Q: What does r2SCAN meta-GGA give for trigonal VTiSiC3 (space group P3m1) (at 3 GPa)?
A: The volumetric strain is -1.456 %.

Q: What does r2SCAN meta-GGA give for monoclinic SrGa4S7 (space group C2/c)?
A: The ΔHf is -1.1 eV atom⁻¹.

Task: estimate the MACE-MPA-0 (machine-learned potential) result for tetragonal WRh4 (space group I4/mmm).
Answer: bulk modulus K 272 GPa

Q: What does r2SCANh give for rhombohedral thallium(I) hexafluoroarsenate (TlAsF6) (space group R-3)?
A: The calculated direct band gap is 6.313 eV.

Q: What does HISS give for orthorhombic HfGe (space group Pnma)?
A: The volume per atom is 18 A^3/atom.

Task: estimate the MS-B86bl result for rhombohedral Ba2CoGa (space group R3m).
Answer: volume per atom 36 A^3/atom

Task: estimate the SevenNet-0 (machine-learned potential) result for cubic Ba3MgO (space group Pm-3m).
Answer: bulk modulus K 35 GPa

Task: estimate the HSE06 hybrid DFT result for orthorhombic Sc2NiAs (space group Amm2) (-1% biaxial strain in the (001) plane).
Answer: electronic density of states near the Fermi level (within about 0.2 eV) 0.364 states/eV per atom, mean magnitude of the group velocity on the Fermi surface 4.178 10⁵ m/s, energy relative to the unstrained structure 2.352 meV/atom and direction-averaged in-plane stress σip (positive for tension) -2.205 GPa

Q: What does r2SCAN+D4 give for monoclinic InGaAl4N3P3 (space group Cm) (-3% uniaxial strain along [100])?
A: The energy relative to the unstrained structure is 7.665 meV/atom and the uniaxial stress (tension positive) is -5.153 GPa.

Task: estimate the WC result for orthorhombic Ga3AlP3Sb (space group Amm2).
Answer: ΔHf -0.3 eV atom⁻¹

Task: estimate the r2SCAN meta-GGA result for monoclinic Cs3RbLi2P2 (space group Pm) (+3% uniaxial strain along [100]).
Answer: minimum optical phonon frequency ω_min at the Γ point (imaginary modes negative) 36.98 1/cm, ε∞ (isotropic average) 5.450 and isotropically averaged refractive index n(λ → ∞) 2.335

Task: estimate the MACE-MPA-0 (machine-learned potential) result for orthorhombic Zr3SiSe (space group Cmcm) (+0.8% biaxial strain in the (001) plane) (remark: without LO-TO splitting).
Answer: highest optical phonon frequency at Γ 323 1/cm

Task: estimate the r2SCAN meta-GGA result for triclinic CsAlC2S3O3 (space group P1) (remark: doubtful: the cell and its end members may not have kept one structure).
Answer: ΔE_mix vs. R-3 CsAlC2O6 and R-3 CsAlC2S6 59.86 meV/atom

Q: What does PBEsol+D3(BJ) give for rhombohedral BeZn3TeS3 (space group R3m)?
A: The harmonic average of the effective mass of holes over crystal directions is 0.371 m_0.

Q: What does r2SCAN meta-GGA give for trigonal CsScS2O8 (space group P-3m1) (on the lattice of RbScS2O8)?
A: The calculated energy gap is 4.8 eV.

Task: estimate the MACE-MPA-0 (machine-learned potential) result for tetragonal AgCuIn4 (space group P4/mmm).
Answer: ΔHf 0.0 eV atom⁻¹

Q: What does rMS-RPBEl give for tetragonal Mg5S3Se2 (space group I-4m2) (remark: doubtful)?
A: The harmonic average of the effective mass of holes over crystal directions is 1.243 m_0.

Task: estimate the rev-vdW-DF2 result for CaRuIrAs2 (space group I-4m2).
Answer: electronic density of states near the Fermi level (within about 0.2 eV) 0.391 states/eV per atom

Task: estimate the DFT (PBEsol) result for monoclinic Cd3ZnSe3Te (space group Cm).
Answer: harmonic average of the effective mass of holes over crystal directions 0.159 m_0, polycrystalline shear modulus in the Voigt-Reuss-Hill approximation 16.45 GPa, VRH Young's modulus 44.52 GPa, VRH Poisson's ratio 0.353 and longitudinal wave speed cL in a polycrystal 3.568 km/s

Q: What does r2SCAN meta-GGA give for rhombohedral Mg2Cu3Si (space group R-3m)?
A: The volume per atom is 14 A^3/atom.

Task: estimate the SevenNet-0 (machine-learned potential) result for rhombohedral Ca2ScIO6 (space group R3).
Answer: bulk modulus K 63 GPa

Q: What does PET-OMat-S+D3(BJ) (machine-learned potential) give for monoclinic LaYO4 (space group Cm)?
A: The polycrystalline shear modulus in the Voigt-Reuss-Hill approximation is 52.95 GPa, the VRH Young's modulus is 140.5 GPa, the VRH Poisson's ratio is 0.327, the longitudinal wave speed cL in a polycrystal is 5.983 km/s, the polycrystalline transverse sound velocity is 3.036 km/s and the Debye temperature ΘD from the average sound velocity is 419.8 K.

Q: What does BEEF-vdW give for hexagonal Hf2SiC (space group P63/mmc)?
A: The electronic density of states near the Fermi level (within about 0.2 eV) is 0.335 states/eV per atom.

Q: What does PET-MAD-S 1.6 (machine-learned potential) give for tetragonal K2TlInCl8 (space group I-4)?
A: The ΔHf is -1.5 eV atom⁻¹.

Task: estimate the r2SCAN0 result for Cu2CdSnSe3Te (space group Cm) (-0.5% biaxial strain in the (010) plane).
Answer: calculated energy gap 1.4 eV

Task: estimate the DFT (PBEsol) result for monoclinic LaInSe3 (space group P21/m).
Answer: minimum optical phonon frequency ω_min at the Γ point (imaginary modes negative) 43.77 1/cm

Task: estimate the MS-PBEl result for hexagonal MgNi2In (space group P63/mmc).
Answer: ΔE (vs. Fm-3m phase) 33.82 meV/atom

Q: What does r2SCAN meta-GGA give for rhombohedral Si3Ge11 (space group R3m)?
A: The harmonic average of the effective mass of holes over crystal directions is 0.103 m_0.

Task: estimate the DFT-LDA result for monoclinic Cu2MnSnSSe3 (space group Cm).
Answer: volume per atom 21 A^3/atom

Task: estimate the HSE06 hybrid DFT result for tetragonal Sc3Pd2Ni (space group P4/mmm).
Answer: bulk modulus K 115 GPa

Q: What does PET-OMAD-S (machine-learned potential) give for orthorhombic CaZnSi (space group Imma) (remark: without LO-TO splitting)?
A: The highest optical phonon frequency at Γ is 262 1/cm.

Task: estimate the LDA (VWN) result for hexagonal LuCuSi (space group P63mc).
Answer: electronic density of states near the Fermi level (within about 0.2 eV) 0.231 states/eV per atom